Computed values

When a (100)-oriented surface of Nb-Mo compound Nb₂Mo₃ in C2/m, No. 12 (d_slab = 19.4 Å) is calculated with r²SCAN, the mean nearest-neighbour (NN) spacing is 2.676 Å, the vertical distance between the film's topmost and bottommost nuclei is 17.87 Å and the minimum atomic pair distance r_min is 2.528 Å.
When a (100)-oriented surface of Ni-Cu-Al compound NiCuAl in I4mm, No. 107 (d_slab = 4.4 Å) is calculated with PBEsol, the mean nearest-neighbour (NN) spacing is 2.436 Å, the vertical distance between the film's topmost and bottommost nuclei is 2.922 Å and the minimum atomic pair distance r_min is 2.395 Å.
We ran PBEsol on a (112̄0)-cut slab of Sr-La compound SrLa (about 12 Å thick, with calcium in place of the outermost strontium) and found that its mean nearest-neighbour (NN) spacing is 3.515 Å, its vertical height h between the lowest and highest atoms is 9.863 Å and its distance from a substituted site to the nearest host atom in the film is 3.828 Å.
When a (112̄0)-oriented surface of sodium molybdenum oxide NaMoO₂ in R3̄m, No. 166 (d_slab = 5.6 Å) is calculated with r²SCAN, the mean nearest-neighbour (NN) spacing is 2.047 Å, the vertical distance between the film's topmost and bottommost nuclei is 4.963 Å and the minimum atomic pair distance r_min is 1.953 Å.
When a (110)-oriented surface of B2 RuTi in Pm3̄m, No. 221 (d_slab = 13.1 Å) is calculated with PBE, the mean nearest-neighbour (NN) spacing is 2.622 Å, the vertical distance between the film's topmost and bottommost nuclei is 10.92 Å and the minimum atomic pair distance r_min is 2.535 Å.
When a (100)-oriented surface of Rb-Hg compound RbHg₂ in Imma, No. 74 (d_slab = 5.3 Å) is calculated with PBEsol, the mean nearest-neighbour (NN) spacing is 3.208 Å, the vertical distance between the film's topmost and bottommost nuclei is 2.979 Å and the minimum atomic pair distance r_min is 2.974 Å.
We ran rVV10 on a two-dimensional crystal of CdGeSe₃ in R3m, No. 160 (N = 3 layers) and found that its mean nearest-neighbour (NN) spacing is 2.724 Å, its vertical height h between the lowest and highest atoms is 24.04 Å and its mean interlayer spacing ⟨d⟩ is 8.770 Å.
When the (101) surface of KFe2As2 in I4/mmm (3.6 Å film) is calculated with PBE, the mean nearest-neighbour (NN) spacing is 2.541 Å, the vertical distance between the film's topmost and bottommost nuclei is 2.644 Å and the minimum atomic pair distance r_min is 2.330 Å.